Calculated properties

r2SCAN run on monoclinic AgBi2IrO8 [P2/m] finished: N(E) within ~0.4 eV of E_F = 0.444 states/eV per atom
HISS run on tetragonal IrNbTa2 [P42/mmc], neutral iridium-site vacancy (VIr), 32-site supercell finished: N(E) within ~0.4 eV of E_F = 0.486 states/eV per atom